| compound | system | theory | remark | calculated mean energy of the Sb s level in the gap (above the valence band edge) [eV] | calculated bottom of the Sb s level in the gap (above the valence band edge) [eV] | calculated top of the Sb s level in the gap (above the valence band edge) [eV] | filling of the Sb s level in the gap [%] | share on Sb of the Sb s level in the gap [%] |
|---|---|---|---|---|---|---|---|---|
| InGaZnO4 in the R3m structure with 25% Sb occupancy of the Zn positions (dopant density 3.1×10²¹ cm⁻³) | gallium and zinc occupying different crystal layers, neutral dopant superlattice, r2SCAN cell parameters of the undoped host, site symmetry m (Cs), SOC excluded | r2SCAN | not checked against measurements; its carriers are neither clearly free nor bound; the valence band edge is ill-defined | 1.27 | 0.790 | 1.51 | 100 | 30 |